Simulation summary

Crystal; Symmetry; Case; Functional; Surface energy γ [J/m2]
V2Mo2C3; C2/m; (101) surface; r2SCAN meta-GGA; 2.0
CuZnZrTe3; C2/m; (100) surface; r2SCAN meta-GGA; 0.2
orthorhombic CsYHgTe3 (130); Cmcm; -; r²SCAN+rVV10; 0.4
tetragonal Li2BaGeTe4 (100); I-42m; -; r2SCAN meta-GGA; 0.3
ruarsite (RuAsS); P21/c; (100) surface; r²SCAN+rVV10; 1.2
cubic ordered In0.25Al0.75Sb (310); P-43m; -; r²SCAN+rVV10; 0.8
Ta2Ir; P42/mnm; (001) surface; r2SCAN meta-GGA; 2.9
Pd4Cu3Sb; Pmma; (001) surface; r²SCAN+rVV10; 1.6